Relaxed structures from a DFT study of Be on Si's site at the Si core of the basal 90° Shockley partial in SiC (P63mc)

They can include metastable forms and reference structures, such as a clean host or a free molecule. Learned potentials proposed many of the starting structures, and made any amorphous part.

The defect in the dipole's cell (BeC448Si447), relaxed in r2SCAN:
896
Lattice="19.5527 -20.1928 -1.5565 17.7566 20.1928 1.5522 0 0 12.3107" pbc="T T T"
C 8.89 -5.501 -0.064
C 17.568 -17.967 -0.008
Si 19.362 -17.342 -0.004
C 19.447 -15.45 -0.008
Si 15.933 -14.795 -0.005
Si 21.238 -14.824 -0.009
C 15.967 -12.906 -0.008
C 21.28 -12.921 -0.012
Si 14.203 -12.274 -0.009
Si 19.509 -12.288 -0.011
Si 24.851 -12.31 -0.02
C 14.204 -10.401 -0.012
C 19.52 -10.396 -0.012
C 24.865 -10.399 -0.015
Si 12.429 -9.788 -0.014
Si 17.742 -9.766 -0.012
Si 23.084 -9.754 -0.013
Si 28.432 -9.764 -0.016
C 12.413 -7.914 -0.02
C 17.722 -7.873 -0.012
C 23.079 -7.843 -0.012
C 28.443 -7.835 -0.009
Si 8.883 -7.351 -0.036
Si 14.172 -7.282 -0.014
Si 19.492 -7.24 -0.012
Si 24.862 -7.195 -0.012
Si 30.236 -7.214 -0.012
C 14.133 -5.405 -0.011
C 19.442 -5.35 -0.012
C 24.839 -5.281 -0.01
C 30.265 -5.301 -0.011
Si 10.646 -4.886 -0.02
Si 5.407 -4.811 -0.021
Si 15.878 -4.748 -0.01
Si 21.208 -4.705 -0.015
Si 32.084 -4.701 -0.003
Si 26.631 -4.606 0.02
C 10.654 -3.055 -0.01
C 5.488 -2.924 -0.018
C 15.779 -2.857 -0.004
C 21.097 -2.81 -0.021
C 32.17 -2.795 -0.001
Si 13.993 -2.254 0
Si 3.787 -2.238 0.013
Si 19.277 -2.198 -0.013
Si 24.68 -2.113 -0.01
Si 30.383 -2.146 -0.004
C 13.79 -0.366 0.024
C 19.072 -0.313 -0.013
C 35.997 -0.305 0.002
C 30.646 -0.247 -0.013
C 26.597 -2.661 0.064
C 4.05 -0.345 0.074
Si 5.929 0.243 0.124
Si 11.994 0.228 0.069
Si 27.24 0.56 0.362
Si 9.407 0.204 1.201
C 8.071 -3.026 1.362
Si 25.125 0.538 1.39
C 8.967 2.095 1.413
C 20.223 -17.98 1.538
Si 22.033 -17.362 1.54
C 22.114 -15.466 1.531
C 16.802 -15.433 1.532
Si 23.915 -14.851 1.523
Si 18.579 -14.808 1.531
C 13.324 -12.88 1.53
C 18.62 -12.912 1.528
C 23.95 -12.94 1.521
Si 16.854 -12.281 1.529
Si 22.176 -12.295 1.526
C 11.549 -10.407 1.526
C 16.859 -10.398 1.527
C 22.19 -10.394 1.526
C 27.539 -10.411 1.522
Si 9.772 -9.803 1.522
Si 15.084 -9.775 1.527
Si 20.408 -9.761 1.527
Si 25.76 -9.755 1.524
C 9.765 -7.939 1.51
C 15.065 -7.892 1.524
C 20.394 -7.861 1.527
C 25.763 -7.832 1.527
Si 11.531 -7.323 1.525
Si 16.826 -7.256 1.527
Si 22.171 -7.223 1.526
Si 27.549 -7.188 1.532
C 6.256 -5.453 1.516
C 11.511 -5.462 1.528
C 16.777 -5.37 1.528
C 22.126 -5.327 1.525
C 27.559 -5.266 1.543
Si 8.029 -4.875 1.456
Si 13.244 -4.786 1.527
Si 18.532 -4.725 1.527
Si 23.902 -4.671 1.524
Si 29.385 -4.663 1.54
C 2.885 -2.87 1.544
C 13.171 -2.895 1.539
C 18.42 -2.832 1.527
C 23.796 -2.774 1.515
C 29.458 -2.766 1.548
Si 6.371 -2.357 1.527
Si 11.398 -2.311 1.524
Si 16.617 -2.217 1.536
Si 21.958 -2.173 1.518
Si 33.118 -2.182 1.542
C 21.732 -0.29 1.501
C 33.358 -0.287 1.523
Si 19.919 0.329 1.523
Si 35.158 0.335 1.537
C 14.387 2.177 1.547
C 19.736 2.22 1.532
C 24.917 2.386 1.542
Si 5.177 2.796 1.546
Si 10.754 2.756 1.514
Si 16.16 2.82 1.54
Si 21.48 2.865 1.528
C 5.244 4.697 1.536
C 10.688 4.658 1.53
C 16.07 4.711 1.538
C 21.4 4.75 1.537
C 31.916 4.779 1.55
Si 7.053 5.307 1.508
Si 12.47 5.314 1.538
Si 17.841 5.354 1.538
Si 23.149 5.407 1.543
C 7.075 7.228 1.526
C 12.444 7.224 1.54
C 17.799 7.25 1.54
C 23.119 7.286 1.543
C 28.425 7.328 1.543
Si 10.654 7.851 1.537
Si 16.014 7.868 1.541
Si 21.342 7.889 1.54
Si 26.649 7.921 1.546
C 10.658 9.769 1.542
C 16.007 9.763 1.544
C 21.328 9.767 1.541
C 26.644 9.781 1.537
Si 14.229 10.399 1.544
Si 19.558 10.396 1.543
Si 24.867 10.387 1.538
C 14.251 12.307 1.549
C 19.571 12.288 1.545
C 24.866 12.254 1.534
Si 16.039 12.928 1.548
Si 21.346 12.9 1.542
C 21.388 14.782 1.544
Si 27.667 -2.086 1.604
C 11.158 -0.421 1.591
C 1.336 -0.317 1.557
C 16.402 -0.331 1.552
Si 3.146 0.303 1.571
Si 14.578 0.284 1.579
Si 29.932 0.394 1.577
C 3.346 2.194 1.554
C 30.08 2.287 1.571
Si 31.85 2.895 1.559
Si 26.659 3.007 1.6
C 26.661 4.86 1.573
Si 28.421 5.465 1.552
C 16.094 14.823 1.553
Si 17.89 15.449 1.552
C 18 17.346 1.559
Si 16.25 17.992 1.559
C 6.742 -0.521 1.76
C 28.174 -0.234 1.754
C 8.276 -0.526 2.471
Si 8.808 -2.356 2.905
Si 8.883 -7.337 3.044
C 8.879 -5.477 3.019
Si 10.619 -4.83 3.048
Si 24.692 -2.115 3.033
C 24.42 -0.233 2.979
Si 22.571 0.362 3.032
Si 7.94 2.718 2.972
C 7.952 4.641 3.026
C 17.567 -17.965 3.075
Si 19.358 -17.341 3.076
C 19.446 -15.448 3.071
Si 15.945 -14.781 3.072
Si 21.236 -14.822 3.069
C 15.974 -12.897 3.069
C 21.279 -12.921 3.065
Si 14.206 -12.275 3.07
Si 19.508 -12.287 3.068
Si 24.852 -12.312 3.058
C 14.206 -10.403 3.067
C 19.519 -10.396 3.067
C 24.866 -10.4 3.063
Si 12.431 -9.793 3.064
Si 17.741 -9.766 3.067
Si 23.084 -9.756 3.065
Si 28.432 -9.762 3.064
C 12.419 -7.924 3.058
C 17.722 -7.873 3.066
C 23.078 -7.845 3.065
C 28.442 -7.832 3.073
Si 14.175 -7.282 3.062
Si 19.492 -7.24 3.066
Si 24.86 -7.198 3.065
Si 30.235 -7.21 3.079
C 14.136 -5.405 3.062
C 19.44 -5.35 3.066
C 24.835 -5.287 3.063
C 30.263 -5.293 3.09
Si 5.408 -4.816 3.066
Si 15.878 -4.746 3.067
Si 21.206 -4.705 3.063
Si 32.087 -4.702 3.081
Si 26.625 -4.619 3.071
C 5.493 -2.938 3.074
C 10.576 -2.935 3.055
C 15.776 -2.852 3.073
C 21.093 -2.812 3.058
C 32.182 -2.806 3.09
C 26.577 -2.687 3.069
Si 3.781 -2.247 3.084
Si 13.985 -2.247 3.082
Si 19.275 -2.198 3.065
Si 30.413 -2.116 3.089
C 13.706 -0.366 3.137
C 3.966 -0.349 3.115
C 19.065 -0.314 3.059
C 30.824 -0.252 3.053
C 35.995 -0.303 3.088
Si 5.762 0.241 3.149
Si 0.497 0.321 3.101
Si 17.261 0.311 3.077
Si 32.562 0.36 3.078
C 6.064 2.131 3.069
C 11.665 2.119 3.085
C 17.077 2.204 3.076
C 22.358 2.248 3.071
C 32.707 2.254 3.088
C 27.524 2.386 3.143
Si 13.457 2.781 3.087
Si 18.832 2.842 3.07
Si 24.073 2.932 3.09
Si 34.479 2.871 3.086
Si 29.272 3.004 3.103
C 13.379 4.68 3.078
C 18.744 4.73 3.074
C 24.03 4.805 3.092
C 29.297 4.855 3.086
Si 9.758 5.277 3.064
Si 15.16 5.333 3.079
Si 20.503 5.374 3.075
Si 31.066 5.439 3.088
Si 25.779 5.456 3.102
C 9.757 7.206 3.075
C 15.123 7.237 3.08
C 20.464 7.263 3.078
C 25.767 7.321 3.088
Si 7.976 7.861 3.069
Si 13.334 7.858 3.081
Si 18.684 7.878 3.079
Si 23.992 7.909 3.082
Si 29.308 7.923 3.083
C 13.332 9.764 3.084
C 18.672 9.765 3.081
C 23.982 9.775 3.077
Si 11.553 10.414 3.083
Si 16.898 10.398 3.083
Si 22.21 10.393 3.079
C 11.569 12.337 3.089
C 16.918 12.297 3.086
C 22.216 12.273 3.08
Si 13.367 12.946 3.088
Si 18.698 12.918 3.086
Si 23.99 12.871 3.073
C 13.413 14.846 3.093
C 18.751 14.808 3.089
Si 20.537 15.428 3.086
Si 15.222 15.463 3.093
C 15.328 17.362 3.098
Si 18.907 17.979 3.099
Si 11.825 0.219 3.185
Si 27.873 0.574 3.446
Si 8.338 0.214 4.294
C 8.057 -3.005 4.495
Si 29.962 0.542 4.502
C 8.794 2.081 4.503
C 20.218 -17.979 4.616
Si 22.028 -17.36 4.616
C 22.112 -15.465 4.607
C 16.797 -15.436 4.611
Si 18.577 -14.81 4.611
Si 23.914 -14.85 4.598
C 13.32 -12.888 4.608
C 18.619 -12.914 4.608
C 23.95 -12.939 4.597
Si 16.853 -12.281 4.609
Si 22.175 -12.295 4.603
C 11.549 -10.408 4.603
C 16.859 -10.398 4.607
C 22.19 -10.395 4.604
C 27.538 -10.411 4.599
Si 9.773 -9.805 4.597
Si 15.083 -9.774 4.606
Si 20.408 -9.761 4.605
Si 25.76 -9.754 4.602
C 9.766 -7.942 4.583
C 15.064 -7.89 4.603
C 20.394 -7.86 4.605
C 25.761 -7.83 4.605
Si 11.529 -7.321 4.588
Si 16.826 -7.255 4.605
Si 22.172 -7.221 4.604
Si 27.544 -7.179 4.612
C 6.256 -5.46 4.598
C 11.509 -5.456 4.581
C 16.776 -5.37 4.606
C 22.129 -5.324 4.603
C 27.535 -5.245 4.623
Si 8.021 -4.866 4.556
Si 13.251 -4.797 4.601
Si 18.532 -4.724 4.605
Si 23.908 -4.667 4.601
Si 29.337 -4.606 4.615
C 2.887 -2.864 4.625
C 13.185 -2.917 4.61
C 18.422 -2.831 4.606
C 23.816 -2.764 4.587
C 29.336 -2.631 4.616
Si 11.418 -2.364 4.624
Si 6.375 -2.298 4.61
Si 16.62 -2.216 4.612
Si 21.96 -2.17 4.593
Si 33.125 -2.177 4.622
C 16.418 -0.33 4.618
C 21.705 -0.29 4.566
C 33.357 -0.284 4.63
Si 14.604 0.286 4.637
Si 19.905 0.329 4.592
Si 35.151 0.337 4.632
Si 25.119 0.391 4.581
C 3.359 2.189 4.639
C 14.403 2.179 4.62
C 19.724 2.22 4.609
C 24.955 2.29 4.62
C 30.138 2.394 4.628
Si 10.684 2.683 4.598
Si 5.197 2.782 4.63
Si 16.168 2.823 4.616
Si 21.465 2.866 4.607
Si 31.886 2.938 4.627
C 10.654 4.618 4.609
C 5.251 4.687 4.617
C 16.075 4.713 4.616
C 21.394 4.752 4.613
C 26.657 4.845 4.641
C 31.937 4.81 4.624
Si 7.06 5.293 4.588
Si 12.453 5.293 4.615
Si 17.844 5.355 4.615
Si 23.139 5.421 4.619
Si 28.42 5.454 4.633
C 7.078 7.221 4.604
C 12.435 7.213 4.617
C 17.801 7.251 4.618
C 23.113 7.295 4.619
C 28.424 7.321 4.623
Si 10.652 7.852 4.614
Si 16.015 7.868 4.618
Si 21.339 7.892 4.618
Si 26.649 7.922 4.624
C 10.657 9.77 4.62
C 16.007 9.764 4.621
C 21.326 9.769 4.618
C 26.643 9.781 4.614
Si 14.23 10.401 4.622
Si 19.556 10.397 4.621
Si 24.868 10.389 4.615
C 14.251 12.308 4.626
C 19.57 12.287 4.624
C 24.867 12.259 4.611
Si 16.04 12.928 4.626
Si 21.345 12.899 4.621
C 16.095 14.823 4.631
C 21.387 14.781 4.623
Si 17.89 15.45 4.63
C 18.001 17.349 4.638
Si 16.25 17.992 4.639
Si 27.375 -2.059 4.669
C 6.592 -0.402 4.69
C 1.348 -0.316 4.651
Si 3.172 0.298 4.673
Si 26.663 2.985 4.665
C 11.028 -0.534 4.835
C 26.88 -0.23 4.771
C 9.485 -0.554 5.511
Si 8.975 -2.385 5.969
Si 15.928 -14.798 6.148
Si 21.236 -14.825 6.147
C 15.965 -12.908 6.146
C 21.279 -12.922 6.144
Si 14.201 -12.277 6.146
Si 19.508 -12.289 6.146
Si 24.85 -12.311 6.136
C 14.203 -10.403 6.144
C 19.519 -10.396 6.145
C 24.864 -10.399 6.14
Si 12.428 -9.789 6.141
Si 17.741 -9.766 6.145
Si 23.083 -9.755 6.143
Si 28.432 -9.762 6.139
C 12.413 -7.915 6.135
C 17.722 -7.873 6.144
C 23.077 -7.845 6.143
C 28.441 -7.833 6.146
Si 8.883 -7.351 6.119
Si 14.173 -7.282 6.142
Si 19.492 -7.24 6.144
Si 24.858 -7.197 6.144
Si 30.233 -7.208 6.14
C 8.89 -5.502 6.092
C 14.133 -5.404 6.144
C 19.442 -5.349 6.144
C 24.831 -5.286 6.148
C 30.259 -5.291 6.139
Si 10.646 -4.886 6.135
Si 5.407 -4.811 6.135
Si 15.879 -4.747 6.146
Si 21.208 -4.703 6.142
Si 32.077 -4.692 6.149
C 10.654 -3.055 6.145
C 5.488 -2.924 6.138
C 21.098 -2.807 6.139
C 32.157 -2.787 6.147
Si 19.277 -2.196 6.145
Si 30.368 -2.105 6.142
C 19.072 -0.311 6.148
C 24.237 -0.262 6.087
C 30.64 -0.215 6.111
Si 22.499 0.353 6.118
Si 32.474 0.37 6.141
C 11.692 2.12 6.14
C 22.346 2.248 6.14
Si 7.951 2.722 6.091
Si 24.063 2.942 6.141
C 7.955 4.644 6.126
C 24.025 4.811 6.149
Si 9.758 5.281 6.144
Si 7.976 7.862 6.146
C 17.558 -17.968 6.155
Si 19.356 -17.344 6.155
C 19.445 -15.451 6.15
Si 26.619 -4.615 6.183
C 15.78 -2.856 6.152
C 26.561 -2.687 6.237
Si 13.994 -2.254 6.155
Si 3.787 -2.238 6.169
Si 24.65 -2.114 6.157
C 13.791 -0.366 6.179
C 4.049 -0.345 6.231
C 35.988 -0.303 6.172
Si 11.995 0.228 6.224
Si 0.484 0.323 6.18
Si 17.254 0.311 6.162
C 6.095 2.14 6.185
C 17.075 2.203 6.159
C 32.689 2.255 6.166
C 27.506 2.37 6.204
Si 13.469 2.793 6.151
Si 18.832 2.84 6.153
Si 34.469 2.867 6.166
Si 29.257 2.953 6.174
C 13.384 4.686 6.153
C 18.744 4.728 6.155
C 29.289 4.825 6.169
Si 15.163 5.336 6.154
Si 20.504 5.373 6.155
Si 31.057 5.427 6.163
Si 25.778 5.454 6.173
C 9.757 7.208 6.152
C 15.125 7.238 6.156
C 20.464 7.263 6.157
C 25.767 7.32 6.162
Si 13.334 7.857 6.155
Si 18.684 7.877 6.158
Si 23.992 7.909 6.158
Si 29.308 7.921 6.161
C 13.334 9.762 6.159
C 18.672 9.765 6.159
C 23.982 9.775 6.155
Si 11.555 10.411 6.16
Si 16.898 10.398 6.161
Si 22.21 10.393 6.157
C 11.574 12.328 6.165
C 16.918 12.297 6.165
C 22.216 12.272 6.158
Si 13.368 12.945 6.167
Si 18.699 12.919 6.164
Si 23.991 12.868 6.152
C 13.416 14.845 6.173
C 18.751 14.81 6.168
Si 20.537 15.431 6.166
Si 15.223 15.464 6.171
C 15.331 17.362 6.177
Si 18.908 17.98 6.181
Si 5.929 0.244 6.28
Si 27.172 0.549 6.485
Si 9.407 0.204 7.356
C 8.071 -3.026 7.517
Si 25.092 0.554 7.528
Si 8.029 -4.875 7.612
C 8.967 2.095 7.568
C 20.22 -17.982 7.695
Si 22.032 -17.363 7.695
C 22.113 -15.467 7.687
C 16.79 -15.438 7.688
Si 23.915 -14.852 7.678
Si 18.573 -14.811 7.687
C 13.32 -12.891 7.686
C 18.616 -12.915 7.684
C 23.95 -12.94 7.677
Si 16.85 -12.286 7.684
Si 22.175 -12.296 7.682
C 11.549 -10.409 7.681
C 16.858 -10.401 7.683
C 22.19 -10.395 7.682
C 27.539 -10.411 7.677
Si 9.772 -9.805 7.677
Si 15.083 -9.777 7.682
Si 20.408 -9.761 7.683
Si 25.76 -9.755 7.679
C 9.765 -7.94 7.665
C 15.064 -7.893 7.68
C 20.394 -7.861 7.683
C 25.762 -7.833 7.682
Si 11.53 -7.323 7.68
Si 16.826 -7.256 7.683
Si 22.17 -7.224 7.682
Si 27.548 -7.188 7.689
C 6.256 -5.454 7.671
C 11.511 -5.462 7.683
C 16.777 -5.37 7.684
C 22.125 -5.328 7.683
C 27.556 -5.268 7.7
Si 13.244 -4.786 7.683
Si 18.532 -4.725 7.683
Si 23.9 -4.671 7.686
Si 29.38 -4.659 7.692
C 2.884 -2.87 7.7
C 13.171 -2.895 7.694
C 18.42 -2.832 7.684
C 23.792 -2.775 7.689
C 29.448 -2.764 7.698
Si 6.372 -2.357 7.682
Si 11.399 -2.311 7.679
Si 16.617 -2.216 7.692
Si 21.954 -2.172 7.684
Si 33.099 -2.179 7.694
Si 27.659 -2.06 7.747
C 11.158 -0.421 7.746
C 1.336 -0.317 7.714
C 16.402 -0.331 7.709
C 21.719 -0.289 7.685
C 33.301 -0.282 7.697
Si 3.146 0.302 7.728
Si 14.578 0.284 7.735
Si 19.913 0.33 7.693
Si 35.129 0.336 7.703
Si 29.839 0.398 7.684
C 3.346 2.194 7.71
C 14.387 2.177 7.703
C 19.733 2.221 7.692
C 30.067 2.282 7.709
C 24.905 2.4 7.686
Si 5.177 2.796 7.702
Si 10.754 2.756 7.669
Si 16.16 2.82 7.697
Si 21.477 2.866 7.688
Si 31.832 2.891 7.701
Si 26.661 3.006 7.744
C 5.244 4.697 7.692
C 10.688 4.658 7.685
C 16.071 4.711 7.695
C 21.399 4.751 7.695
C 31.911 4.776 7.702
C 26.655 4.864 7.713
Si 7.053 5.307 7.664
Si 12.47 5.314 7.693
Si 17.841 5.354 7.694
Si 23.149 5.408 7.7
Si 28.419 5.455 7.706
C 7.075 7.228 7.682
C 12.443 7.224 7.695
C 17.799 7.25 7.696
C 23.119 7.287 7.698
C 28.426 7.322 7.7
Si 10.654 7.851 7.692
Si 16.014 7.868 7.697
Si 21.342 7.889 7.696
Si 26.65 7.918 7.701
C 10.657 9.769 7.697
C 16.007 9.763 7.699
C 21.328 9.767 7.696
C 26.644 9.78 7.692
Si 14.229 10.4 7.7
Si 19.558 10.396 7.698
Si 24.867 10.386 7.693
C 14.251 12.307 7.705
C 19.571 12.288 7.701
C 24.866 12.254 7.69
Si 16.039 12.928 7.705
Si 21.346 12.9 7.698
C 16.093 14.824 7.71
C 21.388 14.782 7.7
Si 17.889 15.45 7.709
C 17.998 17.347 7.717
Si 16.247 17.993 7.717
C 28.122 -0.245 7.812
C 6.743 -0.522 7.915
C 8.277 -0.526 8.627
Si 8.809 -2.356 9.06
Si 7.94 2.718 9.127
C 17.556 -17.968 9.228
Si 19.354 -17.343 9.23
C 19.442 -15.451 9.226
Si 15.931 -14.795 9.227
Si 21.234 -14.823 9.224
C 15.966 -12.908 9.225
C 21.277 -12.921 9.221
Si 14.202 -12.28 9.224
Si 19.506 -12.289 9.223
Si 24.853 -12.313 9.213
C 14.205 -10.406 9.221
C 19.519 -10.397 9.222
C 24.866 -10.4 9.218
Si 12.431 -9.794 9.219
Si 17.741 -9.768 9.222
Si 23.085 -9.756 9.22
Si 28.432 -9.763 9.219
C 12.419 -7.925 9.213
C 17.721 -7.875 9.222
C 23.079 -7.844 9.221
C 28.442 -7.835 9.228
Si 8.883 -7.338 9.199
Si 14.175 -7.283 9.217
Si 19.491 -7.241 9.222
Si 24.862 -7.197 9.221
Si 30.234 -7.213 9.231
C 8.879 -5.478 9.174
C 14.136 -5.406 9.217
C 19.44 -5.351 9.222
C 24.841 -5.286 9.221
C 30.262 -5.299 9.241
Si 5.408 -4.817 9.221
Si 10.619 -4.83 9.203
Si 15.878 -4.746 9.223
Si 21.206 -4.706 9.221
Si 32.08 -4.699 9.234
Si 26.633 -4.61 9.232
C 5.494 -2.939 9.229
C 10.576 -2.935 9.21
C 15.775 -2.853 9.229
C 21.09 -2.814 9.22
C 32.165 -2.795 9.243
C 26.599 -2.675 9.239
Si 3.782 -2.248 9.238
Si 13.984 -2.248 9.238
Si 19.274 -2.199 9.224
Si 24.716 -2.116 9.196
Si 30.379 -2.139 9.245
C 19.062 -0.315 9.224
C 35.985 -0.304 9.242
C 24.487 -0.226 9.151
Si 17.259 0.311 9.237
Si 22.595 0.367 9.202
Si 32.492 0.37 9.246
C 6.064 2.131 9.224
C 11.665 2.119 9.24
C 17.078 2.204 9.233
C 22.368 2.25 9.229
C 32.672 2.251 9.246
Si 13.457 2.781 9.242
Si 18.834 2.843 9.229
Si 24.082 2.939 9.242
Si 34.461 2.867 9.243
Si 29.212 2.955 9.227
C 7.952 4.641 9.181
C 13.379 4.679 9.234
C 18.745 4.73 9.232
C 24.034 4.808 9.249
C 29.29 4.826 9.243
Si 9.758 5.277 9.219
Si 15.159 5.333 9.235
Si 20.504 5.374 9.233
Si 31.051 5.423 9.238
C 9.757 7.206 9.23
C 15.123 7.237 9.235
C 20.464 7.263 9.234
C 25.769 7.317 9.244
Si 7.976 7.861 9.224
Si 13.333 7.858 9.236
Si 18.684 7.878 9.235
Si 23.994 7.907 9.238
Si 29.308 7.919 9.238
C 13.332 9.764 9.239
C 18.672 9.765 9.237
C 23.983 9.774 9.233
Si 11.553 10.415 9.237
Si 16.898 10.398 9.238
Si 22.211 10.392 9.235
C 11.568 12.339 9.241
C 16.918 12.297 9.242
C 22.216 12.273 9.236
Si 13.365 12.949 9.242
Si 18.699 12.918 9.241
Si 23.99 12.87 9.228
C 18.751 14.808 9.245
C 13.408 14.851 9.246
Si 20.537 15.428 9.242
Si 15.217 15.467 9.247
C 13.705 -0.366 9.292
C 3.968 -0.35 9.269
C 30.654 -0.243 9.25
Si 5.763 0.24 9.304
Si 11.825 0.219 9.341
Si 0.493 0.32 9.256
Be 27.584 0.616 9.293
C 27.491 2.367 9.255
Si 25.786 5.45 9.256
C 15.316 17.368 9.252
Si 18.906 17.979 9.255
Si 8.339 0.214 10.449
C 9.766 -7.942 10.738
Si 11.529 -7.321 10.743
C 11.509 -5.456 10.736
Si 8.021 -4.866 10.711
C 8.057 -3.005 10.651
C 23.826 -2.762 10.743
Si 21.968 -2.173 10.749
C 21.726 -0.292 10.725
Si 25.256 0.437 10.717
C 8.794 2.081 10.658
Si 7.061 5.293 10.743
C 20.22 -17.979 10.767
Si 22.03 -17.36 10.769
C 22.112 -15.465 10.761
C 16.793 -15.438 10.766
Si 18.575 -14.811 10.765
Si 23.914 -14.85 10.753
C 13.32 -12.89 10.765
C 18.617 -12.915 10.762
C 23.95 -12.939 10.752
Si 16.851 -12.285 10.763
Si 22.175 -12.295 10.758
C 11.55 -10.408 10.758
C 16.858 -10.4 10.761
C 22.19 -10.394 10.759
C 27.538 -10.412 10.755
Si 9.773 -9.805 10.752
Si 15.083 -9.775 10.759
Si 20.409 -9.76 10.76
Si 25.76 -9.755 10.757
C 15.063 -7.891 10.758
C 20.396 -7.859 10.76
C 25.762 -7.831 10.761
Si 16.826 -7.256 10.76
Si 22.174 -7.221 10.759
Si 27.545 -7.182 10.767
C 6.257 -5.46 10.753
C 16.775 -5.371 10.761
C 22.132 -5.323 10.759
C 27.541 -5.25 10.779
Si 13.251 -4.797 10.756
Si 18.531 -4.726 10.761
Si 23.912 -4.665 10.755
Si 29.347 -4.627 10.773
C 2.887 -2.864 10.779
C 13.185 -2.917 10.765
C 18.418 -2.833 10.762
C 29.363 -2.675 10.78
Si 11.417 -2.364 10.78
Si 6.375 -2.298 10.765
Si 16.618 -2.217 10.768
Si 33.117 -2.182 10.774
Si 27.468 -2.036 10.811
C 6.592 -0.402 10.845
C 1.351 -0.318 10.802
C 16.415 -0.331 10.774
C 33.331 -0.285 10.775
Si 3.174 0.298 10.826
Si 14.602 0.286 10.792
Si 19.915 0.329 10.75
Si 35.142 0.335 10.78
Si 29.964 0.505 10.776
C 3.361 2.188 10.793
C 14.403 2.179 10.776
C 19.732 2.22 10.765
C 24.977 2.303 10.775
C 30.057 2.33 10.791
Si 10.684 2.683 10.753
Si 5.197 2.782 10.785
Si 16.167 2.823 10.772
Si 21.475 2.867 10.764
Si 31.848 2.912 10.783
Si 26.695 2.971 10.792
C 10.654 4.618 10.764
C 5.251 4.686 10.772
C 16.075 4.713 10.772
C 21.398 4.752 10.77
C 26.665 4.84 10.8
C 31.911 4.785 10.782
Si 12.453 5.293 10.77
Si 17.843 5.356 10.771
Si 23.145 5.42 10.776
Si 28.422 5.446 10.784
C 7.078 7.22 10.759
C 12.435 7.213 10.772
C 17.8 7.251 10.773
C 23.115 7.294 10.776
C 28.427 7.317 10.779
Si 10.652 7.852 10.769
Si 16.015 7.869 10.774
Si 21.34 7.892 10.774
Si 26.651 7.917 10.779
C 10.657 9.77 10.774
C 16.007 9.764 10.776
C 21.327 9.769 10.774
C 26.644 9.778 10.77
Si 14.229 10.402 10.777
Si 19.557 10.397 10.776
Si 24.869 10.387 10.771
C 14.25 12.31 10.78
C 19.57 12.287 10.779
C 24.867 12.258 10.767
Si 16.039 12.929 10.781
Si 21.346 12.899 10.776
C 16.092 14.825 10.784
C 21.387 14.78 10.778
Si 17.889 15.451 10.785
C 17.997 17.35 10.792
Si 16.245 17.993 10.792
C 27.262 -0.159 10.91
C 11.028 -0.534 10.99
C 9.484 -0.554 11.667
Si 8.975 -2.385 12.125
C 24.332 -0.25 12.209
Si 7.951 2.722 12.246
Si 0.49 0.322 12.328
Si 17.254 0.311 12.315
Si 22.55 0.356 12.255
Si 32.507 0.367 12.309
C 6.095 2.14 12.34
C 11.691 2.12 12.296
C 17.076 2.203 12.313
C 22.365 2.247 12.295
C 32.676 2.25 12.319
Si 13.469 2.793 12.306
Si 18.834 2.84 12.307
Si 24.082 2.939 12.299
Si 34.467 2.867 12.32
C 7.955 4.644 12.281
C 13.383 4.686 12.309
C 18.745 4.728 12.309
C 24.032 4.807 12.307
C 29.29 4.824 12.33
Si 9.758 5.281 12.299
Si 15.162 5.337 12.309
Si 20.504 5.373 12.31
Si 25.786 5.447 12.329
Si 31.054 5.425 12.324
C 9.758 7.208 12.307
C 15.124 7.238 12.312
C 20.464 7.263 12.312
C 25.769 7.315 12.32
Si 7.976 7.861 12.302
Si 13.334 7.857 12.31
Si 18.684 7.878 12.313
Si 23.994 7.907 12.315
Si 29.308 7.922 12.315
C 13.334 9.762 12.314
C 18.672 9.765 12.314
C 23.983 9.774 12.31
Si 11.555 10.41 12.315
Si 16.898 10.398 12.316
Si 22.211 10.392 12.312
C 11.574 12.327 12.32
C 16.917 12.297 12.319
C 22.216 12.272 12.313
Si 13.368 12.945 12.321
Si 18.699 12.918 12.318
Si 23.991 12.868 12.307
C 13.415 14.846 12.325
C 18.751 14.809 12.322
Si 20.537 15.431 12.32
Si 15.222 15.464 12.325
C 15.326 17.364 12.331
Si 18.908 17.979 12.334
C 27.505 2.385 12.389
Si 29.243 2.958 12.359
